formula	space group	theory	result
SrTeSO6	R3	r2SCAN+D3(BJ)	highest zone-centre vibration of the computed cell 1226 cm⁻¹
LuSeO3F	P21/m, monoclinic	r2SCAN meta-GGA	highest zone-centre vibration of the computed cell 870.0 cm⁻¹
In6P4SbAs	Cm, monoclinic	GFN1-xTB (tight binding)	highest zone-centre vibration of the computed cell 341.8 cm⁻¹
ordered AgGaTe0.5Se1.5	C2, monoclinic	DFT (PBEsol)	highest zone-centre vibration of the computed cell 232.0 cm⁻¹
In2BiSb	P-4m2, tetragonal	HISS	highest zone-centre vibration of the computed cell 175.7 cm⁻¹; energy of mixing from InSb and InBi in the F-43m structure 5.754 meV/atom
LaCS	C2/m	DFT (PBEsol)	highest zone-centre vibration of the computed cell 1814 cm⁻¹
MoSe3	Im-3, cubic	GFN1-xTB (tight binding)	highest zone-centre vibration of the computed cell 240.0 cm⁻¹
Pt3Ga	Fmmm, orthorhombic	PET-OMat-S (machine-learned potential)	highest zone-centre vibration of the computed cell 180.9 cm⁻¹
wurtzite ZnSe	-	DFT (PBEsol)	highest zone-centre vibration of the computed cell 224.4 cm⁻¹
Ti2TaVMn	Fmm2, orthorhombic	MACE-MPA-0 (machine-learned potential)	highest zone-centre vibration of the computed cell 248.7 cm⁻¹
AlGa2P2Sb	Imm2, orthorhombic	r2SCAN meta-GGA	highest zone-centre vibration of the computed cell 409.3 cm⁻¹
ordered GeTeS0.5Se0.5	Cm, monoclinic	r2SCAN+D3(BJ)	highest zone-centre vibration of the computed cell 387.8 cm⁻¹; energy of mixing from Ge2S3Se and Ge2Te3Se in the Cm structure 12.11 meV/atom
InGa2N2Sb	Imm2, orthorhombic	PET-OMat-S (machine-learned potential)	highest zone-centre vibration of the computed cell 657.6 cm⁻¹
AlInS3	Cc, monoclinic	DFT (PBEsol)	highest zone-centre vibration of the computed cell 497.7 cm⁻¹; energy of mixing from In2S3 and Al2S3 in the I41md structure -5.502 meV/atom
ordered Hf0.25Zr0.25Ti0.5NiGe	Pm, monoclinic	HSE06 hybrid DFT	highest zone-centre vibration of the computed cell 297.9 cm⁻¹; energy of mixing from HfTiNi2Ge2 and ZrTiNi2Ge2 in the R3m structure 0.070 meV/atom
Mg2NbN3	C2/c, monoclinic	HSE06 hybrid DFT	highest zone-centre vibration of the computed cell 816.3 cm⁻¹